Calculated properties

[r2SCAN+rVV10] ScPd2Au (space group P4/mmm): shear modulus = 70 GPa, Young modulus = 184 GPa
[r2SCAN+U] Ti2V4O9 (space group P-3c1): E_f = -2.79 eV/atom